r2SCAN meta-GGA predicts that Mg5STeSe3 [No. 8] has a mixing energy relative to Mg5SSe4 and Mg5STe4 in the Imm2 structure of 8.416 meV atom⁻¹.